formula & case & method & remark & c-axis longitudinal acoustic velocity with piezoelectric stiffening [km/s] \\
\hline
wurtzite Al0.67Sc0.33N with Ca on 2.08% of the cation sites and Hf on 2.08% of the cation sites & stress-free, one quasi-random Al30Sc16HfCaN48 cell & r2SCAN+rVV10 & - & 8.44 \\
wurtzite AlN with Sc on 33.3% of the cation sites & (0001) film at 0% biaxial strain, one quasi-random Al32Sc16N48 cell & LDA & not checked against measurements & 8.54 \\
wurtzite Al0.67Sc0.33N with Y on 8.33% of the cation sites & (0001) film at +1% biaxial strain, one quasi-random Al28Sc16Y4N48 cell & LDA & not checked against measurements & 7.96 \\
wurtzite-structure ZnO with 8.33% of its cation sites occupied by Be & (0001) film at 0% biaxial strain, one quasi-random Zn44Be4O48 cell & PBEsol & not checked against measurements & 6.56 \\